Calculated properties

Calculations on a (1 1 0) slab of MgVO₃ (Cmcm, #63) (18.6 Å thick layer) with DFT-r2SCAN yield an ionization energy of 4.5 eV.

Calculations on a (1 1 0) slab of InGaAlP₃ (Cmc2₁, #36) (11.6 Å thick layer) with r2SCAN+D3(BJ) yield an ionization energy of 5.6 eV.

Calculations on a (1 0 0) slab of Pb₇S₃Se₄ (C2/m, #12) (8.6 Å thick layer) with DFT (LDA) yield an ionization energy of 4.7 eV.

Calculations on a two-dimensional crystal of In₃SeF₇ with r2SCAN+rVV10 (remark: doubtful) yield an ionization energy of 7.9 eV.

With DFT-HSE06, we obtain for the (11-20) surface of NaTbS2 (R-3m) (4.0 Å film) an ionization energy of 6.0 eV.

With rev-vdW-DF2, we obtain for a (1 0 0) slab of ordered In₀.₄Al₀.₆Sb (Imm2, #44) (8.9 Å thick layer) an ionization energy of 4.9 eV.

With HISS, we obtain for a (0 0 1) slab of MnTiF₆ (Fm3̄m, #225) (15.8 Å thick layer) an ionization energy of 9.3 eV.

Calculations on the (100) surface of Cs2OsO2Cl4 (I4/mmm) (14.4 Å film) with SG4 yield an ionization energy of 5.6 eV.

Calculations on the (100) surface of Ba2SrB2O6 (C2/m) (8.5 Å film) with DFT-HSE06 yield an ionization energy of 4.9 eV.

With r2SCAN+D3(BJ), we obtain for a two-dimensional crystal of AsSe₂ (C2/m, #12) (5-layer slab) an ionization energy of 5.1 eV.

Calculations on a (1 0 0) slab of TlInF₃ (I4/mmm, #139) (8.6 Å thick layer) with DFT-r2SCAN yield an ionization energy of 5.8 eV.

With optB88-vdW, we obtain for the (100) surface of LiInS2 (Pna21) (3.4 Å film) an ionization energy of 6.3 eV.